* amorphous SiO$_2$ with 4.1 OH per 100 Å² of surface, reaction O-H* + Hf(MeCp)2Me(OMe) → O-Hf(MeCp)2Me* + MeOH (Hf(MeCp)2Me(OMe) = methoxo(methyl)bis(methylcyclopentadienyl)hafnium) at a full inhibitor layer of butylphosphonic acid (bound by BuPO3H2 + OH* → PC4H10O3* + H2O; 3.4 per nm²), less one molecule per cell,, 1.45 nm² cell, gas at 10 Pa: transition-state theory on optB88-vdW//r²SCAN+rVV10 (remark: not checked against measurements; a spectator ligand has slipped on or left its metal; from a constrained structure, not a true saddle; one patch of a glass that a learned potential made; the slab has a lower form; with estimated vibrations) log10 of the rate constant of the reaction from the adsorbed state in s⁻¹ (250 °C) -3.8